Within HSE06, LaPt4Si in Cmmm is found to have a density of states within about 0.2 eV of the Fermi energy of 0.347 states/eV per atom.

Ti4CoAl3 in Cm (+1% biaxial strain in the (001) plane, other dimensions held) was studied in HSE06, where its density of states within about 0.2 eV of the Fermi energy equals 0.520 states/eV per atom, its energy relative to the unstrained structure equals 2.830 meV per atom and its average in-plane stress (tensile positive) equals 2.883 GPa.

LuCoGa5 in P4/mmm was studied in LDA, where its density of states within about 0.2 eV of the Fermi energy equals 0.293 states/eV per atom.

Within PBEsol, TaPbSe2 in P6_3/mmc is found to have a density of states within about 0.2 eV of the Fermi energy of 0.424 states/eV per atom, a polycrystalline shear modulus in the Voigt-Reuss-Hill approximation of 24.07 GPa, a Young's modulus E in the Hill approximation of 64.55 GPa, a C11 of 136.6 GPa, a C12 of 43.89 GPa and a C13 of 21.54 GPa.

Within SG4, Sc2PtCoGa4 in Amm2 is found to have a density of states within about 0.2 eV of the Fermi energy of 0.606 states/eV per atom.

FeNi4Zn3 in P4/mmm (+2% biaxial strain in the (001) plane) was studied in WC, where its density of states within about 0.2 eV of the Fermi energy equals 0.529 states/eV per atom, its spin polarization near the Fermi level equals -40.72 % and its maximum local spin moment equals 2.777 μB.

Within MS1, Pt4NiCuGa2 in P4/mmm is found to have a density of states within about 0.2 eV of the Fermi energy of 0.560 states/eV per atom.

Within PBEsol+SOC, TaCu in Pm-3m is found to have a density of states within about 0.2 eV of the Fermi energy of 0.470 states/eV per atom.

Within SCAN, InTiTe2 in P4/mmm is found to have a density of states within about 0.2 eV of the Fermi energy of 0.394 states/eV per atom, a ⟨v_F⟩ of 6.326 10⁵ m/s, a spin polarization near the Fermi level of 38.91 % and a maximum local spin moment of 1.622 μB.

Mg7In in P-6m2 was studied in LAK, where its density of states within about 0.2 eV of the Fermi energy equals 0.378 states/eV per atom.

Within PBEsol, TaNbCr4Mo2 in P-4m2 is found to have a density of states within about 0.2 eV of the Fermi energy of 0.537 states/eV per atom.

Within HSEsol, Au2Ag2Ga in C2/c is found to have a density of states within about 0.2 eV of the Fermi energy of 0.268 states/eV per atom.